Calculations on Si5Ge2CSn2 (space group Imm2) (at 6 GPa) with PBEsol yield an electronic density of states at the Fermi level N(E$_{F}$) of 0.133 states/eV per atom. Calculations on WTiO$_{4}$ (space group Cmmm) with PBE yield an electronic density of states at the Fermi level N(E$_{F}$) of 0.647 states/eV per atom. Calculations on SnReS$_{3}$Se (space group P3m1) (under 0.5 GPa) with LDA yield an electronic density of states at the Fermi level N(E$_{F}$) of 0.410 states/eV per atom, an electron spin polarization in an energy window around E$_{F}$ of 80.91 % and a maximum atom-resolved spin moment of 0.832 μ_B. With r2SCAN, we obtain for CaZrSi2 (space group Amm2) an electronic density of states at the Fermi level N(E$_{F}$) of 0.432 states/eV per atom and an average band velocity magnitude at E$_{F}$ of 4.463 10⁵ m/s. With PBEsol, we obtain for CeGa$_{2}$ (space group P6/mmm) (remark: doubtful) an electronic density of states at the Fermi level N(E$_{F}$) of 2.034 states/eV per atom and an average band velocity magnitude at E$_{F}$ of 0.973 10⁵ m/s. Calculations on K$_{2}$CoSe$_{2}$ (space group Ibam) with PBE (remark: not the ground state) yield an electronic density of states at the Fermi level N(E$_{F}$) of 0.889 states/eV per atom, an electron spin polarization in an energy window around E$_{F}$ of -99.98 % and a maximum atom-resolved spin moment of 2.228 μ_B. Calculations on MoIrO$_{6}$ (space group P4/mmm) (under 20 GPa) with optB88-vdW yield an electronic density of states at the Fermi level N(E$_{F}$) of 0.313 states/eV per atom. With PBEsol, we obtain for LuZrPtAu$_{3}$ (space group Cm) (under 16 GPa) an electronic density of states at the Fermi level N(E$_{F}$) of 0.342 states/eV per atom.